DFT-r2SCAN run on C (Fd3̄m, cubic), tensile axis ∥ [210], all other σ_ij = 0 (remark: past the first instability in r2SCAN) finished: minimum C–C distance at maximum stress among atoms that are neighbors in the unstrained crystal = 1.51 Å, maximum C-C distance at maximum stress among pairs that are neighbors at zero strain = 1.82 Å
DFT-r2SCAN run on (20-21) twin boundary in WC-type WC finished: smallest distance between two C atoms = 1.47 Å, minimum C–W separation = 2.12 Å, smallest distance between two W atoms = 2.76 Å
DFT-r2SCAN run on the Σ13 (320)[001] symmetric tilt grain boundary in rock-salt TaC finished: smallest distance between two C atoms = 2.72 Å, minimum C–Ta separation = 2.06 Å, smallest distance between two Ta atoms = 2.91 Å
DFT-r2SCAN run on the Σ67 (337)[1-10] symmetric tilt grain boundary in rock-salt TiC finished: smallest distance between two C atoms = 1.38 Å, minimum C–Ti separation = 2.00 Å, smallest distance between two Ti atoms = 2.88 Å